At the RPBE level, an ordered alloy with Sc on 1 of 6 Al sites in AlN (P63mc) (wurtzite structure, neutral Al5ScN6 cell of symmetry P31m, in shear on (10-10) along [-12-10], other stresses relaxed) shows a shear stress based on instantaneous area at a shear strain γ of 1.4% of 1.34 GPa, a shear stress based on instantaneous area at a shear strain γ of 3.5% of 3.31 GPa, a shear stress based on instantaneous area at a shear strain γ of 7% of 6.39 GPa, a shear stress based on instantaneous area at a shear strain γ of 10.5% of 9.08 GPa, a shear stress based on instantaneous area at a shear strain γ of 14% of 11.2 GPa and a shear stress based on instantaneous area at a shear strain γ of 17.5% of 12.8 GPa.

According to GGA-PBEsol, TaN (P-6m2) (WC-type structure, under a constant hydrostatic tension of 2 GPa, in shear on (0001) along [1-100], other stresses relaxed, stress and strain counted from the hydrostatic state) has a shear stress based on instantaneous area at a shear strain γ of 15.2% of 27.9 GPa and a shear stress based on instantaneous area at a shear strain γ of 17.5% of 26.9 GPa.